With r2SCAN+U, we obtain for MgTi2O4 [I41/a] a mean combined spin moment of each Ti atom and the polarization it induces of 1 μB.

Calculations on Na2MnGeF6 [R3] with r2SCAN+U yield a mean combined spin moment of each Mn atom and the polarization it induces of 5 μB.

Calculations on Sr2MgTaO6 [Fm-3m] with r2SCAN meta-GGA yield a mean combined spin moment of each O atom and the polarization it induces of 0.17 μB.

With r2SCAN meta-GGA, we obtain for PdRuO4 [Cmmm] a mean combined spin moment of each Ru atom and the polarization it induces of 1.76 μB.